Simulation summary

compound	functional	remark	result
Cu(111)/rock salt-type LiCl(001)	r2SCAN+rVV10	-	interfacial separation 3.02 Å
1L SnS supported on Cr(100)	r2SCAN+rVV10	the sheet didn't stay whole	interfacial spacing 1.561 Å